Calculated properties

We ran r²SCAN on Co1 Cu1 Sc1 [Imma, #74] and found that its Sc 3d partial density of states at the Fermi level per eV per Sc atom is 0.60, its Co 3d partial density of states at the Fermi level per eV per Co atom is 0.37 and its Cu 3d partial density of states at the Fermi level per eV per Cu atom is 0.094.
When Cu2 Pu1 [Imma, #74] is calculated with r²SCAN, the Pu 6d partial density of states at the Fermi level per eV per Pu atom is 0.65, the Pu 5f partial density of states at the Fermi level per eV per Pu atom is 1.06 and the Cu 3d partial density of states at the Fermi level per eV per Cu atom is 0.074.
When Fe1 Ir3 Ti4 [I4/mmm, #139] is calculated with r²SCAN, the Ti 3d partial density of states at the Fermi level per eV per Ti atom is 0.52, the Fe 3d partial density of states at the Fermi level per eV per Fe atom is 0.25 and the Ir 5d partial density of states at the Fermi level per eV per Ir atom is 0.37.
When As2 Ca2 Co2 N1 [C2/m, #12] is calculated with r²SCAN, the Ca 3d partial density of states at the Fermi level per eV per Ca atom is 0.14, the Co 3d partial density of states at the Fermi level per eV per Co atom is 0.70, the As 4s partial density of states at the Fermi level per eV per As atom is 0.018, the As 4p partial density of states at the Fermi level per eV per As atom is 0.28 and the N 2p partial density of states at the Fermi level per eV per N atom is 0.22.
When Ga8 Sr3 Zn3 [C2/m, #12] is calculated with r²SCAN, the Sr 4d partial density of states at the Fermi level per eV per Sr atom is 0.36, the Zn 3d partial density of states at the Fermi level per eV per Zn atom is 0.013, the Ga 4s partial density of states at the Fermi level per eV per Ga atom is 0.072 and the Ga 4p partial density of states at the Fermi level per eV per Ga atom is 0.33.
We ran r²SCAN on Au1 Nb2 Pd1 [P4/mmm, #123] and found that its Nb 4d partial density of states at the Fermi level per eV per Nb atom is 0.89, its Pd 4d partial density of states at the Fermi level per eV per Pd atom is 0.30 and its Au 5d partial density of states at the Fermi level per eV per Au atom is 0.16.
When Au4 Cu15 Pt1 [P4/mmm, #123] is calculated with r²SCAN, the Pt 5d partial density of states at the Fermi level per eV per Pt atom is 0.20, the Cu 3d partial density of states at the Fermi level per eV per Cu atom is 0.077 and the Au 5d partial density of states at the Fermi level per eV per Au atom is 0.060.
When Ag1 Cu3 [C2/c, #15] is calculated with r²SCAN, the Cu 3d partial density of states at the Fermi level per eV per Cu atom is 0.094 and the Ag 4d partial density of states at the Fermi level per eV per Ag atom is 0.050.